r2SCAN meta-GGA gives SrLaMg2 [Fm-3m] a colour CIELAB (L*) of 82, a colour CIELAB (a*) of -7, a colour CIELAB (b*) of 17 and a colour CIELAB (C*) of 18. r2SCAN meta-GGA predicts that YRh₃ [P6₃/mmc] has a colour CIELAB (L*) of 85, a colour CIELAB (a*) of -1, a colour CIELAB (b*) of 5 and a colour CIELAB (C*) of 6.